Simulation summary

crystal	symmetry	system	method	isomer shift at Sn nuclei (CaSnO3 or SnO2 standard) [mm/s]	electric quadrupole splitting at the tin nucleus [mm/s]	principal component of the electric field gradient at the tin site [×10²¹ V/m²]	Sn-site field-gradient asymmetry parameter
KSnCl2F	P21/m	119Sn Mössbauer spectrum	r2SCAN+rVV10	3.64	1.57	-18.8	0.18
Sn3InZr5	P6_3/mcm	Mössbauer hyperfine parameters of 119Sn	r²SCAN	1.69	0.59	-6.40	0.83